DFT results

α-cristobalite SiO2(101) with 4.9 single silanols per nm², reaction O-Co(iPr-amd)* + H2 → O-CoH* + HiPr-amd (co-reactant's ligand exchange; following O-H* + Co(iPr-amd)2 → O-Co(iPr-amd)* + HiPr-amd; the grafted Co is bonded to one O and one OH of the surface; iPr-amd = N,N'-diisopropylacetamidinato), 1.63 nm² cell / r2SCAN+rVV10 (remark: this method missed its lab check on barriers; the reference surface isn't in its lowest form; the reference surface relaxed to a lower form) / activation energy from the adsorbed state: 0.46 eV / transition state energy with respect to the isolated reactants: 0.41 eV / reverse activation energy from the adsorbed products: 0.59 eV / ΔE‡_overall, largest rise from any state to a subsequent one, desorption step included: 1.86 eV
otherwise H-terminated Si(001)-(2×1), reaction GeCl3* + H* → GeCl2* + HCl(g) (elimination from an adsorbed fragment; the group's Cl leaves with the other site's H) at the two atoms of one dimer (Si-GeCl3 and Si-H), periodic cell with a 2.36 nm² cross section / HSE06-D3(BJ)//r2SCAN+rVV10 with a ωB97M-V cluster correction (remark: not checked against measurements; the saddle may be that of another motion) / barrier height ΔE‡: 2.94 eV
W(110) with 0.9 F/nm² on the terrace, etch step *WF4 + *F → WF5(g) (the W is an adatom, and takes F from the terrace), lateral cell area of 1.13 nm² / RPBE//r2SCAN+rVV10 (remark: not checked against measurements; a higher saddle may lie on the way) / forward activation barrier from an intermediate state: 0.88 eV
hydrogenated amorphous silicon, with 10% H (modelled as H12Si108), reaction Si-H + HBr → Si-Br + H2 of one molecule with one Si-H bond, at one 1.49 Å bond picked for a low transition state, with the attacked Si bonded to H at 1.49, Si at 2.32, Si at 2.32 and Si at 2.35 Å, and the leaving H to 1 Si / r2SCAN+rVV10 (remark: barely checked against measurements; a learned potential made the glass; other bonds change too; probably about 0.2 eV too low, to judge by coupled cluster on molecules; the highest of 3 saddles; a higher saddle may lie on the way) / ΔE‡ relative to the molecule's lowest minimum beside the bond: 0.17 eV
La2O3 glass, reaction La-O + H2 → La-H + H-O of one molecule with one La-O bond, for the bond that gave the lowest TS in the search / rev-vdW-DF2 on r2SCAN+rVV10 geometries (remark: barely checked against measurements; a learned potential made the glass; probably about 0.2 eV too low, to judge by coupled cluster on molecules; the search is unsure in glasses with a metal; not counting bonds whose product is barely a minimum; the attacked bond doesn't fully break) / ΔE‡ relative to the molecule's lowest minimum beside the bond: 0.12 eV
Ge(100)-(2×1):H with one H per dimer atom, etch step (*Ge)2(*GeH)Ge• + NF3(g) → (*Ge)2(*GeH)GeF + NF2(g) (the dangling bond taking F from NF3), periodic slab with a lateral area of 1.28 nm² / HSE06-D3(BJ)//r2SCAN+rVV10 (remark: this method missed its lab check on barriers; semilocal DFT tends to lower or remove radicals' barriers) / activation energy from the adsorbed state: 0.33 eV / barrier height relative to the separated reactants: 0.20 eV / reverse activation energy relative to the adsorbed products: 2.60 eV / ΔE_overall (maximum of later-state minus earlier-state energy, incl. desorption): 0.33 eV
amorphous Zr2Al2O7, reaction Zr-O + NH3 → Zr-NH2 + H-O of one molecule with one Zr-O bond, at one 2.02 Å bond picked as typical, with the attacked Zr bonded to 7 O, and the leaving O to 1 Al and 2 Zr at angles of 106° and 121° to the bond / PBE0-D3(BJ) on r2SCAN+rVV10 geometries (remark: barely checked against measurements; a learned potential made the glass; other bonds change too; probably about 0.2 eV too low, to judge by coupled cluster on molecules; the search is unsure in glasses with a metal; includes the molecule's move from another atom, where it may react more easily; the attacked bond doesn't fully break) / ΔE‡ relative to the molecule's lowest minimum beside the bond: 0.48 eV
Ge(001)-(2×1):Cl, reaction Ge2H6(g) + Cl* → GeH3* + GeH3Cl(g) (exchange with a surface group; the two bonds swap partners) at a surface Sn atom next to Ge, 2.56 nm² slab cell / ωB97M-V//r2SCAN+rVV10 (remark: not checked against measurements; other bonds change too) / activation energy from the adsorbed state: 1.88 eV / transition state energy with respect to the isolated reactants: 1.42 eV / reverse activation energy from the adsorbed products: 2.16 eV / ΔE‡_overall, largest rise from any state to a subsequent one, desorption step included: 1.88 eV
InGaZnO4 (amorphous, OH coverage 6.9 nm⁻²), reaction O-H* + SnMe(NMe2)3 → O-SnMe(NMe2)2* + HNMe2 (first ligand exchange), periodic cell with a 1.16 nm² cross section / r2SCAN+rVV10 (remark: this method missed its lab check on barriers; no saddle was found; one patch of a glass that a learned potential made; the barrier from the intact adsorbed state is unknown) / E_act, referenced to the start of the path: 0.00 eV / effective activation barrier E_eff (maximum height of any state above any preceding state, desorption included): 0.91 eV
H-covered InN(0001), reaction SiH2Cl2(g) + H* → SiH2Cl* + HCl(g) (exchange with a surface group; the molecule's Cl atom bonds to the surface group's H atom, and the rest of the molecule stays on the surface) at a surface In atom, H on three top atoms in four, 1.30 nm² cell / ωB97M-V//r2SCAN+rVV10 (remark: not checked against measurements; other bonds change too) / reaction barrier starting from an intermediate, E_act: 1.67 eV / transition state energy with respect to the isolated reactants: 0.32 eV / reverse reaction barrier measured from an intermediate: 1.13 eV / ΔE‡_overall, largest rise from any state to a subsequent one, desorption step included: 1.86 eV
amorphous HfO2 with 6.7 F per nm², ligand transfer F* + B(CH3)3 → CH3* + BF(CH3)2, which hands CH3 to a top Hf atom (originally bonded to 5 F and 1 O), 1.19 nm² cell / RPBE//r2SCAN+rVV10 (remark: r2SCAN+rVV10 missed its lab check on barriers; a lower path may exist; one patch of a glass that a learned potential made; the surface is metastable, as it has a lower form) / activation energy from the adsorbed state: 0.54 eV / TS energy relative to separated reactants: 1.14 eV / reverse activation energy from the adsorbed products: 0.23 eV / max_(i<j) (E_j − E_i) along the reaction path, including desorption: 1.14 eV
H-covered Si(001)-2×1, reaction Ga(CH3)3(g) + H* → Ga(CH3)2* + CH4(g) (exchange with a surface group; the two bonds swap partners) at a surface Ge atom next to Si, 2.36 nm² cell / HSE06-D3(BJ)//r2SCAN+rVV10 with a ωB97M-V cluster correction (remark: not checked against measurements) / activation energy from the adsorbed state: 1.14 eV / E_TS relative to the separated reactants: 0.66 eV / reverse activation energy relative to the adsorbed products: 1.97 eV / effective activation barrier E_eff (maximum height of any state above any preceding state, desorption included): 1.14 eV
Ru(10-10) with 1.1 Cl/nm² on the terrace, etch step *RuCl + *Cl → RuCl2(g) (the Ru is an adatom, and takes Cl from the terrace), lateral cell area of 0.92 nm² / RPBE//r2SCAN+rVV10 (remark: not checked against measurements; its electronic state is in doubt; r2SCAN+rVV10's magnetism here may be an artefact; the saddle may be that of another motion) / ΔE‡: 0.41 eV / reverse activation energy from the adsorbed products: 0.05 eV
hydroxylated wurtzite ZnO(10-10), with 3.0 terminal OH, 3.0 bridging OH and 3.0 H2O per nm², reaction O-H* + Si2Cl6 → O-Si(SiCl3)Cl2* + HCl (first ligand exchange; SiCl3 = trichlorosilyl), 1.34 nm² cell / HSE06-D3(BJ)//r2SCAN+rVV10 (remark: r2SCAN+rVV10 missed its lab check on barriers; a barrierless path may exist; a lower path may exist; a more strongly bound state lies off this path) / activation energy from the adsorbed state: 0.43 eV
GeSe2 glass, reaction Se-Se + CH3OH → Se-OCH3 + H-Se of one molecule with one Se-Se bond, at a representative 2.35 Å bond whose attacked Se binds 1 Se and 1 Ge and whose leaving Se binds 1 Se and 1 Ge at 97° to the bond / r2SCAN+rVV10 (remark: barely checked against measurements; a learned potential made the glass; probably about 0.2 eV too low, to judge by coupled cluster on molecules) / ΔE‡ relative to the molecule's lowest minimum beside the bond: 2.52 eV
hydroxylated α-Al2O3(0001) (15.3 bridging OH nm⁻²), reaction O-H* + ZrI4 → O-ZrI3* + HI (first ligand exchange), periodic cell with a 1.37 nm² cross section / RPBE//r2SCAN+rVV10 (remark: r2SCAN+rVV10 missed its lab check on barriers; a higher saddle may lie on the way; a lower path may exist) / activation energy from the adsorbed state: 1.60 eV / E_TS relative to the separated reactants: 1.09 eV / reverse activation energy relative to the adsorbed products: 1.09 eV